Computed values

formula  case  functional  remark  result
amorphous Si3N4 with 4.3 NH2 and 4.3 NH per nm²  reaction N-H* + Ta(NtBu)(NMe2)3 → N-Ta(NtBu)(NMe2)2* + HNMe2 (Ta(NtBu)(NMe2)3 = (tert-butylimido)tris(dimethylamido)tantalum), 1.16 nm² cell  rev-vdW-DF2//r2SCAN+rVV10  r2SCAN+rVV10 missed its lab check on barriers; crowded by its periodic images; its edge-sharing tetrahedra may be unusually reactive; one patch of a glass that a learned potential made; the slab has a lower form  energy barrier with respect to the adsorbed state 0.57 eV; ETS relative to the separated reactants -0.41 eV
elementary step NHNH* + * → NHN* + H* on Mo(111)  -  harmonic transition-state theory on RPBE//rev-vdW-DF2  -  log10 kf(200 °C) in s⁻¹ 5.5; log10 kf(300 °C) in s⁻¹ 6.8; log10 kf(400 °C) in s⁻¹ 7.8; log10 of the reverse reaction rate per site in s⁻¹ at unit coverages and 300 °C 3.4; log10 of the reactive sticking coefficient at 300 °C 0.0
wurtzite AlN with 4.17% Er on the cation sublattice  stress-free, one quasi-random Al46Er2N48 cell  DFT-PBEsol  -  piezoelectrically stiffened longitudinal sound velocity along the c axis 9.92 km/s
α-cristobalite SiO2(101) with 4.9 single silanols per nm²  C atom (in C6H19HfN4; bonded to 3 H and N; one of 2 alike) of the adsorbed product of the step O-Hf(NEtMe)3* + N2H4 → O-Hf(NEtMe)2(NHNH2)* + HNEtMe (earlier: Hf(NEtMe)4 binds at O-H and loses NEtMe as HNEtMe), coverage 0.61 per nm²  HSE06 ΔSCF on r2SCAN+rVV10 geometries  its lab check passed, but had no case like this; the product may have lower forms  BE(C 1s) relative to E_vac of the surface prior to adsorption (single-line experimental calibration) 290.90 eV
amorphous In-Ga-Zn oxide (In:Ga:Zn = 1:3:2)  O atom (bonded to 3 In and 1 Zn; 3.13 Å from the defect) at an O vacancy holding one H (charge -1; as H on metal; the missing O was bonded to 1 In and 2 Ga; nearest metals Ga at 1.5 Å, Ga at 1.7 Å, In at 2.7 Å, Zn at 3.1 Å and In at 3.5 Å)  DFT (r2SCAN)  such values missed their lab check; a learned potential made the glass; metals trap two of the electrons, and in HSE06 such forms are almost never as stable as charge +1  ¹⁷O quadrupole coupling C_Q (eQV_zz/h) -1.90 MHz; quadrupole asymmetry parameter η 0.48
gas-phase dissociative ionization e⁻ + Nb(NtBu)Br3 → Nb(NtBu)Br2⁺ + Br + 2 e⁻  -  PBE0-D3(BJ)//ωB97X-D3(BJ)  not checked against measurements  thermochemical threshold at 0 K 11.37 eV
CHCHCCO* fragmentation step giving C₂H₂* + CCO* on an Cu(111) slab  -  optB88-vdW//rev-vdW-DF2  not checked against measurements  reaction energy with each species adsorbed separately 0.26 eV
gaseous AlF3(AsH3)  -  PBE0-D3(BJ)  -  d_Al-F (central atom-ligand bond) 1.650 Å; d_Al-As (central atom-ligand bond) 2.586 Å; q(Al) of the central atom, IAO 1.55 e; Q_Bader of the central Al 2.54 e